| compound | symmetry | system | method | remark | electron affinity (EA) [eV] |
|---|---|---|---|---|---|
| trigonal HfSSe | P3m1, no. 156 | sheet, number of layers: 2 | PBE+D3(BJ) | - | 5.04 |
| InSbSTe<sub>2</sub> | - | sheet | HSE | doubtful | 5.09 |
| orthorhombic Ga<sub>3</sub>PAs<sub>2</sub> | Imm2, no. 44 | (010) slab, 18.0 Å thin film | GGA-PBE | - | 4.00 |
| Ga2Al2P3As | Cm | (010) surface, 7.9 Å film | GGA-PBEsol | - | 4.16 |